MgNa₂Cl₄ [Pbam] by r²SCAN -> highest polar longitudinal frequency 358 cm-1
Mn₂NbO₇P [Cm] by r²SCAN+U -> mean on site force constant (Mn) 134 N/m, mean on site force constant (Nb) 683 N/m, mean on site force constant (P) 959 N/m, mean on site force constant (O) 286 N/m
FeCoS₂ [Aem2], calculated at 300 K by r²SCAN+rVV10 -> median free path (heat carriers) 51 nm, median speed (heat carriers) 2.3 km/s, median lifetime (heat carriers) 20 ps
LiSrAlF6 [P-31c], holes by r²SCAN + spin-orbit coupling (remark: The holes are so heavy that they may hop rather than move in bands, which the calculation assumes) -> Seebeck coefficient at 900 K (doping 1e+18 per cm³) 970 μV/K, Seebeck coefficient at 900 K (doping 1e+19 per cm³) 772 μV/K, Seebeck coefficient at 900 K (doping 1e+20 per cm³) 574 μV/K, Seebeck coefficient at 900 K (doping 1e+21 per cm³) 375 μV/K
BaPt(BO3)2 [R-3] by r²SCAN -> highest phonon frequency 1337 cm-1, highest longitudinal phonon frequency at gamma 1335 cm-1, mean phonon frequency 516 cm-1, Debye temperature of the mean phonon frequency 991 K, widest phonon gap 228 cm-1, zero point energy 96.1 meV/atom
Li2NiO2 [Immm], holes by HSE06 + spin-orbit coupling -> Seebeck coefficient at 600 K (doping 1e+18 per cm³) 831 μV/K, Seebeck coefficient at 600 K (doping 1e+19 per cm³) 632 μV/K, Seebeck coefficient at 600 K (doping 1e+20 per cm³) 435 μV/K, Seebeck coefficient at 600 K (doping 1e+21 per cm³) 244 μV/K
RuSr₄O₆ [R3̄c] by r²SCAN and HSE06 -> static dielectric constant 16
GaMnCaSrO₅ [C2], calculated at 300 K by r²SCAN+U -> frequency below which heat is carried in 100 nm grains (50%) 72 cm-1, frequency below which heat is carried in 100 nm grains (90%) 312 cm-1
Ca₃Sr₂P₄ [P2₁/c] by r²SCAN -> strongest infrared line 243 cm-1, strongest infrared line's intensity 818 km/mol, total infrared intensity 4499 km/mol, highest polar longitudinal frequency 315 cm-1
ZnCa₂O₃ [Cmc2₁], electrons in the conduction band by HSE06 + spin-orbit coupling -> highest power factor over relaxation time (300 K) 2.7 ×10¹⁰ W/(m K² s), highest power factor over relaxation time (600 K) 7.5 ×10¹⁰ W/(m K² s), highest power factor over relaxation time (900 K) 14 ×10¹⁰ W/(m K² s)
Bi₂MgCa₂ [Cmc2₁] by r²SCAN and r²SCAN+rVV10 -> highest polar longitudinal frequency 263 cm-1
TaO₅As [Pnma] by r²SCAN (remark: has imaginary modes; without LO-TO splitting) -> highest zone-center phonon 1080 cm⁻¹
In₂CuPSe₂ [I4̄m2] by r²SCAN+rVV10 -> calculated band gap 0.1 eV
ZnSnAs₂ (zinc tin diarsenide) [P4̄m2] by r²SCAN + spin-orbit coupling (remark: The undoped crystal's own electrons and holes change the coefficient by 10 μV/K or more up to 10¹⁸ per cm³ at 300 K, up to 10¹⁹ at 600 K and up to 10²⁰ at 900 K, and the second set's often at heavier doping and lower temperature too. Those values, of which some even have their sign reversed, hang on the gap, and on giving electrons and holes the same relaxation time. r2SCAN usually makes a gap too narrow. HSE06 gives these bands a gap of 0.42 eV) -> undoped conductivity over relaxation time (a, 300 K) 0.11 ×10¹⁸ per Ω m s, undoped conductivity over relaxation time (a, 600 K) 0.74 ×10¹⁸ per Ω m s, undoped conductivity over relaxation time (a, 900 K) 2.3 ×10¹⁸ per Ω m s, undoped conductivity over relaxation time (c, 300 K) 0.056 ×10¹⁸ per Ω m s, undoped conductivity over relaxation time (c, 600 K) 0.48 ×10¹⁸ per Ω m s, undoped conductivity over relaxation time (c, 900 K) 1.6 ×10¹⁸ per Ω m s
CdYCsSe₃ [Cmcm], calculated at 600 K by r²SCAN+rVV10 -> lattice thermal conductivity within one 100 nm grain (a) 0.89 W/(m K), lattice thermal conductivity within one 100 nm grain (b) 0.32 W/(m K), lattice thermal conductivity within one 100 nm grain (c) 0.67 W/(m K)
Ni₄TiHf₂Sb₄ [I4̄2m] by r²SCAN -> static dielectric constant 23